formula; system; theory; mean Born effective charge of C, ⊥ c [e]; mean Z*33 of C (3 ∥ c) [e]
wurtzite AlN with Ti on 4.17% of the cation sites and C on 4.17% of the anion sites; stress-free, one quasi-random Al46Ti2C2N46 cell; r2SCAN+rVV10; -2.19; -3.78